compound; symmetry; case; method; formation energy [eV/atom]
FeZr3Hf3Se2; P-62m, #189; 1 + 1 superlattice; r2SCAN+rVV10; -0.7